Calculated properties

| Crystal | Symmetry | System | Method | Remark | Result | experimental value |
|---|---|---|---|---|---|---|
| Be2SeS | I-42d | - | r2SCAN meta-GGA | - | hole Frohlich coupling 0.678; hole polaron binding 53 meV; hole polaron mass 0.81 m_e | - |
| As1 Bi1 O1 Sr4 | I4mm | - | r2SCAN+rVV10 and r2SCAN | - | hole polaron mass 0.65 m_e | - |
| Cu3N | Pm-3m | S on N's site, in equilibrium with the phases into which the crystal would decompose | r2SCAN with HSE06 band edges | - | formation energy with Fermi level at valence band top (charge +1) 1.02 eV | - |
| 3C-SiC(110) with a VN overlayer | - | - | r2SCAN meta-GGA | - | interface energy 1.56 J/m² | - |
| Bi8Te9 | R-3m | - | r2SCAN with spin–orbit coupling | The undoped crystal's own electrons and holes change the coefficient by 10 μV/K or more up to 10²⁰ per cm³ at 300 K, up to 10²⁰ at 600 K and up to 10²⁰ at 900 K, and the second set's often at heavier doping and lower temperature too. Those values, of which some even have their sign reversed, hang on the overlap, and on giving electrons and holes the same relaxation time. r2SCAN can close a real gap. HSE06 gives these bands no gap | undoped Seebeck coefficient (600 K) -6 μV/K | - |
| skutterudite CeFe4P12 | - | based on the r2SCAN crystal structure | G0W0@PBE | - | calculated least direct gap 0.66 eV | band gap = 0.1 eV (filled skutterudite, NMR) |
| magnesium indium telluride | I-4 | - | HSE06 with spin–orbit coupling | - | undoped Seebeck coefficient (c, 900 K) -38 μV/K | - |
| Ba5 Sn1 Zn2 | I4/mcm | - | r2SCAN meta-GGA | - | mean Bader charge (Ba) 0.99 e; mean Bader charge (Zn) -1.30 e; mean Bader charge (Sn) -2.28 e | - |